Simulation summary

Formula, Space group, Case, Method, Result
CoFeMnV, "F-43m, No. 216", "neutral Co-site vacancy (v_Co), 32-atom cell", PBEsol+DMFT, max. long-lived d moment (PM state) 2.336 μ_B; maximum short-time (τ = 0) d-shell moment 2.937 μ_B
HfPo(10-10) surface, "P6₃/mmc, No. 194", 9.6 Å film, r2SCAN, surface energy σ 0.38 J/m2
AgBa, -, "(010)-cut slab, about 10 Å thick, with Cd for the outermost Ag", optB88-vdW, work function φ 1.75 eV
Al₂ZnSiAs₄, "I-42m, No. 121", -, HSE06, bulk modulus 76 GPa